| formula | experiment | method | remark | result |
|---|---|---|---|---|
| calcium tungstate (001) [I4_1/a] on thallium fluoride (100) [Pbcm] | - | r²SCAN+rVV10 with HSE06 band edges | - | ΔEv (CaWO4 relative to TlF) -2.05 eV; ΔEc (CaWO4 relative to TlF) 0.0320 eV |
| lead chloride (100) [Pnma] on cadmium telluride (100) [F-43m] | - | r²SCAN+rVV10 with HSE06 band edges | - | ΔEv (PbCl2 relative to CdTe) -2.05 eV; ΔEc (PbCl2 relative to CdTe) 0.913 eV |
| strontium fluoride (111) [Fm-3m] on tin disulfide (0001) [P-3m1], coincidence cell 2 | - | r²SCAN+rVV10 with HSE06 band edges | - | ΔEv (SrF2 relative to SnS2) -2.08 eV; ΔEc (SrF2 relative to SnS2) 4.71 eV |
| calcium telluride (100) [Fm-3m] on boron arsenate (100) [I-4] | - | r²SCAN+rVV10 with HSE06 band edges | - | ΔEv (CaTe relative to BAsO4) 6.63 eV; ΔEc (CaTe relative to BAsO4) 1.91 eV |
| strontium hydride chloride (001) [P4/nmm] on calcium sulfide (100) [Fm-3m] | - | r²SCAN+rVV10 with HSE06 band edges | - | ΔEv (SrHCl relative to CaS) -0.766 eV; ΔEc (SrHCl relative to CaS) 0.880 eV |
| P63/mmc InSe(0001) on P-3m1 Pd3P2S8(0001) | - | r²SCAN+rVV10 with HSE06 band edges | - | ΔEv (InSe relative to Pd3P2S8) 1.42 eV; ΔEc (InSe relative to Pd3P2S8) 0.0181 eV |
| calcium selenide (100) [Fm-3m] on copper aluminum oxide (10-10) [P6_3/mmc] | - | r²SCAN+rVV10 with HSE06 band edges | - | ΔEv (CaSe relative to CuAlO2) 1.21 eV; ΔEc (CaSe relative to CuAlO2) 0.549 eV |
| R-3m Sb2Te3(0001) on P63/mmc WS2(0001) | - | r²SCAN+rVV10 with HSE06 band edges | - | ΔEv (Sb2Te3 relative to WS2) 0.660 eV; ΔEc (Sb2Te3 relative to WS2) -0.632 eV |
| samarium oxysulfide (01-11) [P-3m1] on yttrium scandate (001) [Pnma] | - | r²SCAN+rVV10 with HSE06 band edges | 4f levels left out | ΔEv (Sm2O2S relative to YScO3) 0.559 eV; ΔEc (Sm2O2S relative to YScO3) -1.81 eV |
| rubidium fluoride (100) [Fm-3m] on scandium(III) selenide (001) [Fddd] | - | r²SCAN+rVV10 with HSE06 band edges | - | ΔEv (RbF relative to Sc2Se3) -4.55 eV; ΔEc (RbF relative to Sc2Se3) 1.95 eV |
| calcium fluoride (111) [Fm-3m] on MgAl2C2(10-11) [P-3m1], coincidence cell 2 | - | r²SCAN+rVV10 with HSE06 band edges | - | ΔEv (CaF2 relative to MgAl2C2) -6.90 eV; ΔEc (CaF2 relative to MgAl2C2) 0.0682 eV |
| alumina(0001) [R-3c] on gallium arsenide (111)B [F-43m] | the interface of GaAs with Al2O3: valence band offset 3.67 eV (GaAs's edge is the higher, film, HR-XPS core-level), conduction band offset 2.09 eV (Al2O3's edge is the higher, (100) face, ALD film on S-passivated n-GaAs, XPS and energy loss) | r²SCAN+rVV10 with HSE06 band edges | - | ΔEv (Al2O3 relative to GaAs) -2.91 eV; ΔEc (Al2O3 relative to GaAs) 3.99 eV |